Calculated properties

crystal & system & functional & remark & magnetic moment of the Mn solute [Bohr magnetons] \\
\hline
Mn at the Σ5 (310)[001] symmetric tilt grain boundary of Cu (fcc) & on Cu sites, solute coverage 1.24 atoms/nm² & DFT (PBEsol) & - & 3.86 \\
Mn at the Σ9 (114)[1-10] symmetric tilt grain boundary in bcc Mo & substituting for Mo, 1.19 solute atoms per nm² & DFT-LDA & the functionals differ on the solute's moment & 0.00 \\